Computed values

- trigonal Ga₆SSe₅ in P3m1, at a pressure of 3 GPa: GW (G0W0 from HSE06) calculated smallest direct gap 2.377 eV
- tetragonal Gd₃OZr in P4̄m2: DFT-r2SCAN (remark: doubtful: the cells may be in different spin or electronic states, so their differences needn't come from the stated change) volume 23.6 Å³ per atom